Simulation summary

Task: estimate the r²SCAN+rVV10 result for the etch step (*O)3SiF + NH3(g) → (*O)2SiF(NH2) + *OH (NH3 breaking the Si-O back bond) on single-silanol-terminated (101) surface of α-cristobalite SiO2 with a hydroxyl density of 4.9 nm⁻² (cell area 1.63 nm²).
Answer: length of the new Si-N bond in the product 1.70 Å and length of the new O-H bond in the product 0.99 Å

Q: What does r²SCAN+rVV10 give for the reaction N-SiH2I* + NH2 → N-SiH2(NH2)* + I (ligand's substitution by a radical; following N-H* + SiH2I2 → N-SiH2I* + HI; the grafted Si is bonded to one NH of the surface) on (0001)-oriented beta-Si3N4 with surface concentrations of 6.0 NH2/nm2 and 6.0 NH/nm2 (cell area 1.50 nm²)?
A: The length of the new Si-N bond in the product is 1.73 Å.